gaseous MoCl2(NCMe)2⁻, quartet, anion of: bis(acetonitrile)dichloromolybdenum | ωB97M-V//ωB97X-D3(BJ) (remark: the doublet is spin-contaminated, so the true gap may differ much; a ground state's spin is unsure; the ion is at best metastable) | electronic energy of the doublet relative to the quartet: 0.26 eV
Si–Ge bond cleavage in Si(GeH3)2(OH)-GeH3 (a cluster model of SiGe) by HF2⁻ in aqueous solution, associative attack at 1 molar etchant, with 3 more water molecules included explicitly | r2SCAN-D4/SMD//B3LYP-D4 (remark: this method missed its lab check) | Gibbs energy of the reactant complex relative to the separated reactants (25 °C): 14.1 kJ/mol | Gibbs energy of the first transition state relative to the separated reactants (Si-F forms and 2 H transfers, 25 °C): 46.1 kJ/mol | Gibbs energy of the first intermediate relative to the separated reactants (adduct, 25 °C): 43.9 kJ/mol | Gibbs energy of the second transition state relative to the separated reactants (Si-Ge breaks, 25 °C): 54.0 kJ/mol | Gibbs energy of the third intermediate relative to the separated reactants (with the bond broken and a new group on the center, 25 °C): 51.7 kJ/mol | Gibbs energy of the fourth transition state relative to the separated reactants (H transfer, 25 °C): 49.7 kJ/mol
cyclo[CH2CH2CHCHCH2CHCHCH]* → cyclo[CH2CHCHCHCH2CHCHCH]* + H* on Al-terminated θ-CuAl2(001) | harmonic transition-state theory on RPBE//rev-vdW-DF2 | log10 of the forward rate constant in s⁻¹ (200 °C): 1.4 | log10 of the forward rate constant in s⁻¹ (300 °C): 3.4 | log10 of the forward rate constant in s⁻¹ (400 °C): 4.9 | log10 of the backward rate constant in s⁻¹ (300 °C, per site at unit coverages): 3.5
SiO2(101) surface (α-cristobalite) bearing 4.9 OH/nm² as single silanols, reaction O-AlMe2* + O3 → O-AlMe(CH2-OOOH)* (oxidant's insertion; following O-H* + AlMe3 → O-AlMe2* + CH4; the grafted Al is bonded to one O and one OH of the surface), 1.63 nm² surface cell | r2SCAN+rVV10 (remark: not checked against measurements) | adsorption energy before reaction (negative if bound): -0.46 eV | reaction energy (from the separated reactants to the product): -1.93 eV
fluorinated anatase TiO2(001), with 4.7 terminal F per nm², etch step HF(g) → F (on 1 Ti) + H (on 1 O) (HF splitting its H-F bond, starting over Ti and O), 1.28 nm² surface cell | r2SCAN+rVV10 (remark: not checked against measurements) | adsorption energy before reaction (negative if bound): -0.36 eV | reaction energy (from the separated reactants to the product): -0.92 eV
Ta(NtBu)(NEt2)3 adsorbed on β-Si3N4(0001) with 6.0 OH and 6.0 NH per nm², coverage 0.67 per nm², reacted: TaC16H40N4 (with H from the surface, unbound) | rev-vdW-DF2//r2SCAN+rVV10 (remark: not checked against measurements; the surface is metastable, as it has a lower form; other products may be lower) | reactive adsorption energy from the gas (negative if exothermic): -1.31 eV
clean (110)-oriented NiAl surface, surface Al atom (bonded to 6 Ni and 4 Al, and to Se of the adsorbate; level with the adsorbate-free surface's top heavy atom; one of 2 alike) beside reacted H2Se (split into Se (on Al and Ni) and 2 × H (on Ni)), coverage 1.08 × 10¹⁴ cm⁻² | r2SCAN ΔSCF on r2SCAN+rVV10 geometries (remark: its lab check passed, but had no case like this; other products may be lower) | core-level Al 2p3/2 binding-energy shift (relative to the substrate's own line): 0.35 eV | initial-state part of the Al 2p3/2 shift (relative to the substrate's own line): 0.51 eV | final-state (screening) part of the Al 2p3/2 shift (relative to the substrate's own line): -0.16 eV
alpha-Al2O3 (R-3c), C on O's site next to Zr on Al's site, charge -1, C1 symmetry | r2SCAN | mean distance from C to 2 Al neighbours (for the defect's C): 1.872 Å | net spin moment: 0 μB
cobalt (P63/mmc), compressed along the [0001] axis, cell otherwise free to relax | PBEsol | strain energy (at 0.8% compressive strain): 0.8 meV/atom | strain energy (at 2% compressive strain): 5.5 meV/atom | strain energy (at 4% compressive strain): 23.0 meV/atom | strain energy (at 6% compressive strain): 53.6 meV/atom | strain energy (at 8% compressive strain): 97.8 meV/atom | strain energy (at 10% compressive strain): 154.4 meV/atom
Ir/TaN/Ir via interface, fcc Ir(111) on both sides, with 3 atomic planes of Ta-terminated rock-salt TaN(111), written from the bottom layer up, lattice-matched with 4:3:4 surface cells, strains up to 0.7%, close-packed rows misoriented by 30° at the lower interface and 30° at the upper, upper lead in the same crystal orientation as the lower | r2SCAN (remark: an idealized interface) | net Bader charge per area of the lower Ir: -7.6 e/nm² | net Bader charge per area of the TaN: 15.2 e/nm² | net Bader charge per area of the upper Ir: -7.6 e/nm²
gas-phase dissociation 4-ClC6H4NH2⁺ → C6H5ClN⁺ (SMILES [NH]c1ccc(Cl)cc1) + H, parent molecule: 4-chloroaniline | ωB97M-V//ωB97X-D3(BJ) (remark: not checked against measurements) | dissociation energy at 0 K: 4.15 eV
β-ZrNiH (Cmcm), r²SCAN geometry, a < c < b setting | PBEsol | mean Fermi velocity: 4.34 ×10⁵ m/s